Compound  Symmetry  Case  Functional  Result
YZr4N5  I4/m  -  DFT (r2SCAN)  net magnetization 0.00 μ_B/atom
TiB  Pnma  (301) surface  DFT (r2SCAN)  surface energy σ 3.27 J m-2
Sc5OsZn4  R-3m  -  DFT (r2SCAN)  net magnetization 0.00 μ_B/atom
CuZn2(AsO4)2  P-1  -  hybrid DFT (HSE06)  phonon mean free path at which the normalized cumulative κL reaches 0.5 (BTE with HSE06, T = 300 K) 37.7 nm; 4ph share of the total scattering rate of heat-carrying phonons at 300 K (HSE06 phonon BTE) 8.6 %